DFT results

| Compound | Symmetry | System | Theory | Result |
|---|---|---|---|---|
| Fe₂LaPN | Cmcm, orthorhombic | - | PBEsol+DMFT | largest lasting magnetic moment of any d shell in the paramagnetic regime 0.601 Bohr magnetons; highest instantaneous on-site magnetic moment of the d electrons 1.927 Bohr magnetons; quasiparticle mass renormalisation 1.710 |
| (112̄0)-oriented HgNa₂K₂As₂ surface | R3̄m, rhombohedral | 10.6 Å slab | HSE06 | mean nearest-neighbour distance 2.845 Å; slab thickness between the outermost nuclei 8.629 Å; min. internuclear distance 2.484 Å |
| AuNi₄S₈ | F4̄3m, cubic | In substituting for Au, 1 of 4 replaced | r2SCAN | unit cell dimension a 9.676 Å; mean dopant–neighbour distance over the 4 closest atoms 2.420 Å; lattice volume change on a per-atom basis 1.223 % |
| BiPd₂Ba₅ | Fmmm, orthorhombic | neutral Bi on the Pd site, 32 atoms per supercell | r2SCAN | average outward movement of the atoms coordinating the defect site 0.130 Å; max. displacement of host atoms 0.231 Å |
| Ir₇Ti | Fm3̄m, cubic | Au substituting for Ir (next to 10 Ir and 2 Ti), 1 of 28 replaced | MS-B86bl | electronic density of states near the Fermi level (within about 0.4 eV) 0.733 states/eV per atom |
| Co₈Rh | I4/mmm, tetragonal | - | r2SCAN | total magnetic moment per atom 1.77 μB per atom |
| Ti6GeSi2 | P31m | Hf substituting for Ti (11-fold site), 1 in 18 | AM05 | electronic density of states near the Fermi level (within about 0.4 eV) 0.709 states/eV per atom |
| Y₅La₃S₈ | R3̄m, rhombohedral | P substituting for S (next to 2 La and 4 Y), 1 of 16 replaced | PBEsol | electronic density of states near the Fermi level (within about 0.4 eV) 0.466 states/eV per atom |